DFT results

Q: What does r²SCAN give for NaSr2MnH6 (Fm-3m)?
A: The mean Bader charge (Na) is 0.80 e, the mean Bader charge (Sr) is 1.43 e, the mean Bader charge (Mn) is 0.45 e and the mean Bader charge (H) is -0.68 e.

Task: estimate the r²SCAN result for CaLa2Pt4Ge3 (P-4m2).
Answer: mean Bader charge (Ca) 1.29 e, mean Bader charge (La) 1.64 e, mean Bader charge (Pt) -1.18 e and mean Bader charge (Ge) 0.05 e

Task: estimate the r²SCAN result for ordered In0.1875Ga0.75Al0.0625 (P4/mmm).
Answer: mean Bader charge (In) 0.21 e, mean Bader charge (Ga) -0.11 e and mean Bader charge (Al) 0.72 e

Task: estimate the r²SCAN+rVV10 result for C5H6ClCrNO3 (Cc).
Answer: mean Bader charge (N) -1.36 e, mean Bader charge (H) 0.21 e, mean Bader charge (Cr) 2.09 e, mean Bader charge (C) 0.20 e, mean Bader charge (O) -0.81 e and mean Bader charge (Cl) -0.54 e

Q: What does r²SCAN give for ordered Sr0.5Ca0.5AuZn (P-3m1)?
A: The mean Bader charge (Sr) is 1.42 e, the mean Bader charge (Ca) is 1.42 e, the mean Bader charge (Au) is -1.35 e and the mean Bader charge (Zn) is -0.07 e.

Task: estimate the r²SCAN result for Rb2SbF5 (Cmcm).
Answer: mean Bader charge (Rb) 0.91 e, mean Bader charge (Sb) 2.18 e and mean Bader charge (F) -0.80 e

Q: What does r²SCAN give for ordered Sc2Mg0.5Zn0.5Ir (R-3m)?
A: The mean Bader charge (Sc) is 1.51 e, the mean Bader charge (Mg) is 1.38 e, the mean Bader charge (Ir) is -3.28 e and the mean Bader charge (Zn) is -0.84 e.

Q: What does r²SCAN+rVV10 give for SrThBr6 (Pmma)?
A: The mean Bader charge (Sr) is 1.59 e, the mean Bader charge (Th) is 2.47 e and the mean Bader charge (Br) is -0.68 e.

Task: estimate the r²SCAN result for Li13Cd3 (Amm2).
Answer: mean Bader charge (Li) 0.84 e and mean Bader charge (Cd) -3.32 e

Task: estimate the r²SCAN+U result for AgCuCo2F8 (Cmmm).
Answer: mean Bader charge (Ag) 1.12 e, mean Bader charge (Cu) 1.56 e, mean Bader charge (Co) 1.58 e and mean Bader charge (F) -0.73 e

Task: estimate the r²SCAN result for CoRh4Ge2 (R-3m).
Answer: mean Bader charge (Co) 0.47 e, mean Bader charge (Rh) -0.36 e and mean Bader charge (Ge) 0.48 e

Q: What does r²SCAN give for Ti5RuZn4 (P4/mmm)?
A: The mean Bader charge (Ti) is 1.18 e, the mean Bader charge (Ru) is -1.65 e and the mean Bader charge (Zn) is -1.06 e.

Task: estimate the r²SCAN result for Sc8FeAg2 (C2/m).
Answer: mean Bader charge (Sc) 1.22 e, mean Bader charge (Fe) -3.75 e and mean Bader charge (Ag) -2.99 e

Task: estimate the r²SCAN+rVV10 result for NaBa3US6 (R-3c).
Answer: mean Bader charge (Na) 0.86 e, mean Bader charge (Ba) 1.50 e, mean Bader charge (U) 2.13 e and mean Bader charge (S) -1.25 e

Task: estimate the r²SCAN+U result for GdCrSO6 (P-31c).
Answer: mean Bader charge (Gd) 2.30 e, mean Bader charge (Cr) 1.87 e, mean Bader charge (S) 3.35 e and mean Bader charge (O) -1.25 e

Task: estimate the r²SCAN+rVV10 result for SrScBi2 (R-3m).
Answer: mean Bader charge (Sr) 1.37 e, mean Bader charge (Sc) 1.53 e and mean Bader charge (Bi) -1.45 e

Q: What does r²SCAN+rVV10 give for C8H18F6O6P2S2 (R-3m)?
A: The mean Bader charge (C) is -0.16 e, the mean Bader charge (H) is 0.13 e, the mean Bader charge (P) is 2.19 e, the mean Bader charge (O) is -1.40 e, the mean Bader charge (S) is 3.51 e and the mean Bader charge (F) is -0.68 e.

Task: estimate the r²SCAN result for Y5Si2Se2 (Cmce).
Answer: mean Bader charge (Y) 1.48 e, mean Bader charge (Si) -2.09 e and mean Bader charge (Se) -1.62 e

Q: What does r²SCAN+rVV10 give for AgBi2GeTe4 (P2/m)?
A: The mean Bader charge (Ag) is 0.19 e, the mean Bader charge (Bi) is 0.64 e, the mean Bader charge (Ge) is 0.34 e and the mean Bader charge (Te) is -0.45 e.

Task: estimate the r²SCAN result for Nb4ZnC3 (P63/mmc).
Answer: mean Bader charge (Nb) 1.54 e, mean Bader charge (Zn) -0.58 e and mean Bader charge (C) -1.86 e

Q: What does r²SCAN give for Y3NiPt2Zn3 (P-62m)?
A: The mean Bader charge (Y) is 1.71 e, the mean Bader charge (Ni) is -0.93 e, the mean Bader charge (Pt) is -1.84 e and the mean Bader charge (Zn) is -0.18 e.

Task: estimate the r²SCAN result for ScPt2Au (I4/mmm).
Answer: mean Bader charge (Sc) 1.72 e, mean Bader charge (Pt) -0.65 e and mean Bader charge (Au) -0.41 e

Q: What does r²SCAN give for Ca2MgAg (P4/mmm)?
A: The mean Bader charge (Ca) is 1.27 e, the mean Bader charge (Mg) is -0.92 e and the mean Bader charge (Ag) is -1.61 e.

Q: What does r²SCAN+U give for CuNi2O4 (Fd-3m)?
A: The mean Bader charge (Cu) is 1.22 e, the mean Bader charge (Ni) is 1.43 e and the mean Bader charge (O) is -1.02 e.